Computed values

Task: estimate the r2SCAN+rVV10 result for the etch step (*As)2(*AsH)GaBr → the surface without it + GaBr(g) (GaBr leaving; once the site has reacted with 1 HBr) on bare (110) surface of GaAs (1.35 nm² supercell) (remark: a structure isn't fully relaxed; it's only for a move to another site; the saddle may be that of another motion).
Answer: change in the cell's outward dipole (at the transition state, from the surface before the step) 0.08 e Å

Q: What does r2SCAN+rVV10 give for the reaction Si-H* + Ti(C5Me5)(OMe)3 → Si-Ti(C5Me5)(OMe)2* + MeOH (ligand exchange on a hydrogen-ended surface) on H/Si(100)-(2×1) with one H at each end of every dimer (1.18 nm² surface cell)?
A: The change in the cell's outward dipole (after the step, with any gaseous product gone, from the surface before the step) is 0.82 e Å.

Task: estimate the r2SCAN+rVV10 result for the etch step (*Ge)GeHCl2 + H2O(g) → *GeH + GeHCl2(OH)(g) (H2O breaking the last Ge-Ge back bond) on Ge(111), with one H on each top Ge atom (1.25 nm² cell).
Answer: change in the cell's outward dipole (at the transition state, from the surface before the step) 0.43 e Å, Hirshfeld charge of the reacting O atom (at the transition state) -0.15 e, Hirshfeld charge of the reacting H atom (at the transition state) 0.08 e and change in the cell's outward dipole (after the step, with any gaseous product gone, from the surface before the step) 0.30 e Å

Task: estimate the r2SCAN+rVV10 result for the etch step (*O)SiF3 + Cl2(g) → *OCl + SiClF3(g) (Cl2 breaking the last Si-O back bond; once the site has reacted with 3 HF) on dehydroxylated α-quartz SiO2(0001) with siloxane bridges (1.44 nm² supercell).
Answer: change in the cell's outward dipole (at the transition state, from the surface before the step) 0.28 e Å and change in the cell's outward dipole (after the step, with any gaseous product gone, from the surface before the step) 0.15 e Å

Q: What does r2SCAN+rVV10 give for the etch step *Ga + *OH + HBr(g) → *Ga-Br + H2O(g) (HBr turning OH into H2O) on hydroxylated β-Ga2O3(010) slab with a terminal OH density of 5.8 nm⁻² and a bridging OH density of 5.8 nm⁻² (1.37 nm² supercell) (remark: the saddle covers only a later part of the step)?
A: The change in the cell's outward dipole (at the transition state, from the surface before the step) is -0.42 e Å.

Q: What does r2SCAN+rVV10 give for the etch step (*Si)2SiH2 → the surface without it + SiH2(g) (SiH2 leaving; once the site has reacted with 1 H2) on H-terminated Si0.5Ge0.5(100)-(2×1) with one H per dimer atom (scission of the 2.35 Å bond at the Si center initially coordinated by H (1.49 Å), H (1.49 Å), Si (2.35 Å) and Si (2.35 Å), 1.22 nm² cell) (remark: one random arrangement of the alloy)?
A: The change in the cell's outward dipole (after the step, with any gaseous product gone, from the surface before the step) is -0.04 e Å.

Task: estimate the r2SCAN+rVV10 result for the reaction O-H* + B(OiPr)3 → O-B(OiPr)2* + iPrOH (first ligand exchange) on α-Al2O3(0001) bearing 15.3 bridging OH per nm² (hydroxylated) (1.37 nm² surface cell).
Answer: change in the cell's outward dipole (after the step, with any gaseous product gone, from the surface before the step) 0.20 e Å

Q: What does r2SCAN+rVV10 give for the etch step *Ga + *NH2 + HF(g) + H2O(g) → *Ga-F + H2O(g) + NH3(g) (HF turning NH2 into NH3, with H2O as the proton's relay) on NH2/H-terminated GaN(10-10) (one NH2 per surface Ga, one H per surface N) (0.99 nm² supercell)?
A: The change in the cell's outward dipole (after the step, with any gaseous product gone, from the surface before the step) is -0.14 e Å.